Compound & Space group & System & Theory & Electron affinity χ [eV] \\
\hline
FrNaH$_{2}$ & P4/nmm & (100)-oriented surface, film thickness 4.5 Å & DFT (PBEsol) & 0.89 \\
LiGaSi2O6 & C2/c & (001) surface, 9.9 Å film & HSE06 hybrid DFT & 3.35 \\